Calculated properties

a-Al2O3 slab with 7.2 surface OH per nm², reaction O-H* + Hf(OiPr)4 → O-Hf(OiPr)3* + iPrOH (Hf(OiPr)4 = tetraisopropoxohafnium), 2.22 nm² cell / optB88-vdW//r²SCAN+rVV10 (remark: r2SCAN+rVV10 missed its lab check on barriers; a lower path may exist; includes a surface proton's move; one patch of a glass that a learned potential made; the slab has a lower form) / surface reaction barrier starting from the adsorbed state 0.38 eV
Cu2O(100) with a bridging OH density of 5.6 nm⁻², as a model of the native oxide on Cu, reaction C2H5O* + H2O → EtOH + OH* at a full inhibitor layer of ethanol (bound by EtOH + OH* → C2H5O* + H2O; 5.6 per nm²), 1.43 nm² cell / r²SCAN+rVV10 (remark: this method missed its lab check on layers' densities and losses) / surface reaction barrier starting from the adsorbed state 0.74 eV / ΔETS (vs. separated reactants) 0.54 eV / reaction energy from the separated reactants to the separated products 0.21 eV
Si(100)-(2×1) surface with one OH and one H per dimer and all OH groups aligned on one side of the row, reaction Si-H* + Hf(NEtMe)4 → Si-Hf(NEtMe)3* + HNEtMe (Hf(NEtMe)4 = tetrakis(ethylmethylamido)hafnium), 1.18 nm² cell / ωB97M-V//r²SCAN+rVV10 (remark: r2SCAN+rVV10 missed its lab check on barriers; crowded by its periodic images) / surface reaction barrier starting from the adsorbed state 1.24 eV / ΔETS (vs. separated reactants) -0.10 eV
clean (0001) facet of Ru, reaction Ir(MeCp)(chd) → Ir(chd)* + MeCp* (Ir(MeCp)(chd) = (1,3-cyclohexadiene)(methylcyclopentadienyl)iridium), 1.01 nm² cell / rev-vdW-DF2//r²SCAN+rVV10 (remark: r2SCAN+rVV10 missed its lab check on barriers; a higher saddle may lie on the way; crowded by its periodic images; the adsorbed molecule has a nearly broken bond) / surface reaction barrier starting from the adsorbed state 0.18 eV
amorphous Ta2O5 with 4.7 OH per nm², carrying the product of O-H* + Ru(EtCp)(dmpd) → O-Ru(EtCp)* + Hdmpd, reaction Ru(EtCp)* + H2 → RuH(EtCp)* + H* (with that H on an atom that held the fragment), 1.27 nm² cell / optB88-vdW//r²SCAN+rVV10 (remark: not checked against measurements; a bond of the adsorbed molecule is much longer than in the gas; one patch of a glass that a learned potential made; the precursor's own reaction is doubtful; the slab has a lower form) / surface reaction barrier starting from the adsorbed state 1.24 eV
Ru(0001) surface covered by disordered RuO2 with 3.8 OH/nm² (Ru native-oxide model), reaction CoCp2 → C10H9Co* + H* (by C-H scission, and then H2O leaves to the gas, taking the surface's OH with it; CoCp2 = bis(cyclopentadienyl)cobalt), 1.57 nm² cell / RPBE//r²SCAN+rVV10 (remark: r2SCAN+rVV10 missed its lab check on barriers; crowded by its periodic images; its electronic state is in doubt; one patch of a glass that a learned potential made; the adsorbed molecule is an ion) / surface reaction barrier starting from the adsorbed state 1.70 eV
clean (0001) facet of Co, reaction C6H9* + H2O → hexyne + OH* at a full inhibitor layer of 3-hexyne (bound by hexyne → C6H9* + ½ H2; 3.4 per nm²), 1.47 nm² cell / optB88-vdW//r²SCAN+rVV10 (remark: r2SCAN+rVV10 missed its lab check on layers' densities and losses; a higher saddle may lie on the way) / surface reaction barrier starting from the adsorbed state 1.01 eV / ΔETS (vs. separated reactants) 0.77 eV
β-phase Si3N4(0001) covered by 6.0 OH and 6.0 NH per nm², reaction Mo(PhEt)2 → Mo(PhEt)* + PhEt (Mo(PhEt)2 = bis(ethylbenzene)molybdenum), 1.50 nm² cell / rev-vdW-DF2//r²SCAN+rVV10 (remark: r2SCAN+rVV10 missed its lab check on barriers; a higher saddle may lie on the way; a lower path may exist; the slab has a lower form) / surface reaction barrier starting from the adsorbed state 2.25 eV / ΔETS (vs. separated reactants) 1.46 eV
amorphous MoO3 with 4.1 OH per nm² (a model of molybdenum's native oxide), carrying the product of O-H* + Ru(acac)2(CO)2 → O-Ru(acac)(CO)2* + Hacac, reaction Ru(acac)(CO)2* + H2 → RuH(CO)2* + Hacac, 1.46 nm² cell / optB88-vdW//r²SCAN+rVV10 (remark: not checked against measurements; a lower path may exist; one patch of a glass that a learned potential made; the precursor's own reaction is doubtful) / surface reaction barrier starting from the adsorbed state 1.88 eV / ΔETS (vs. separated reactants) 1.82 eV
W(110), with half a layer of O in threefold hollows (2×1), reaction RuCp2 → C10H9Ru* + H* (by C-H scission, with the H going to the surface's O; RuCp2 = bis(cyclopentadienyl)ruthenium), 1.13 nm² cell / RPBE//r²SCAN+rVV10 (remark: r2SCAN+rVV10 missed its lab check on barriers) / surface reaction barrier starting from the adsorbed state 1.09 eV / ΔETS (vs. separated reactants) 1.44 eV
clean TiN(100) surface, reaction C3H7Cl2Si* + H2 → C3H8Cl2Si + H* at a full inhibitor layer of trichloro(propyl)silane (bound by Si(nPr)Cl3 → SiC3H7Cl2* + Cl*; 1.7 per nm²), 1.78 nm² cell / rev-vdW-DF2//r²SCAN+rVV10 (remark: r2SCAN+rVV10 missed its lab check on layers' densities and losses) / surface reaction barrier starting from the adsorbed state 1.32 eV / ΔETS (vs. separated reactants) 1.05 eV / energy change of reaction from isolated reactants to adsorbed products 0.63 eV / reaction energy from the separated reactants to the separated products 1.98 eV / reaction energy for desorption of the gaseous product 1.36 eV
Mo(110), with half a layer of O in threefold hollows (2×1), reaction Hf(NEtMe)4 → C12H31HfN4* + H* (by C-H scission, on the surface's metal atoms; Hf(NEtMe)4 = tetrakis(ethylmethylamido)hafnium), 1.12 nm² cell / RPBE//r²SCAN+rVV10 (remark: r2SCAN+rVV10 missed its lab check on barriers; crowded by its periodic images; other bonds change too) / surface reaction barrier starting from the adsorbed state 0.23 eV / ΔETS (vs. separated reactants) 1.76 eV
Ge(100)-(2×1) with H-Ge-Ge-H surface dimers (one H per dimer atom), reaction AsH3 → AsH2* + H*, 1.28 nm² cell / rev-vdW-DF2//r²SCAN+rVV10 (remark: r2SCAN+rVV10 missed its lab check on barriers) / surface reaction barrier starting from the adsorbed state 1.83 eV / ΔETS (vs. separated reactants) 1.64 eV
hydroxylated (0001) surface of wurtzite ZnO with 5.6 bridging OH groups per nm², reaction O-H* + MoCl5 → O-MoCl4* + HCl, 1.08 nm² cell / optB88-vdW//r²SCAN+rVV10 (remark: r2SCAN+rVV10 missed its lab check on barriers; a higher saddle may lie on the way; includes a rearrangement of the surface; the polar slab has an unscreened field; the saddle may be that of another motion) / surface reaction barrier starting from the adsorbed state 1.57 eV
amorphous HfO2 bearing 6.7 fluorine atoms per square nanometer, reaction HfCl4 → HfCl3* + Cl*, 1.19 nm² cell / HSE06-D3(BJ)//r²SCAN+rVV10 (remark: r2SCAN+rVV10 missed its lab check on barriers; a lower path may exist; an unconfirmed saddle; includes a rearrangement of the surface; one patch of a glass that a learned potential made; the saddle may be that of another motion; the slab has a lower form) / surface reaction barrier starting from the adsorbed state 0.56 eV
Si0.5Ge0.5(100)-(2×1) with the dangling bond of each dimer atom saturated by one H, reaction Ge-H* + SiH3Cl → Ge-SiH3* + HCl, 1.22 nm² cell / rev-vdW-DF2//r²SCAN+rVV10 (remark: r2SCAN+rVV10 missed its lab check on barriers; one random arrangement of the alloy) / surface reaction barrier starting from the adsorbed state 1.56 eV / ΔETS (vs. separated reactants) 1.29 eV